At the PBEsol level, trigonal BiCsF6K (P3m1) (remark: doubtful: the cell and its end members may not have kept one structure) shows an enthalpy of mixing ΔH_mix from the P-3m1 end members Cs2BiF6 and K2BiF6 of 10.53 meV per atom.